Within r²SCAN+rVV10, GaAl2MoTe6 in C2 is found to have an energy of formation of -0.34 eV per atom.

Be6SiC4 in R3m was studied in r²SCAN, where its energy of formation equals -0.17 eV per atom.

Within r²SCAN, GeRuSiO6 in P2_1 is found to have an energy of formation of -1.94 eV per atom.

Within r²SCAN, CrFeGe in P4/mmm is found to have an energy of formation of 0.05 eV per atom.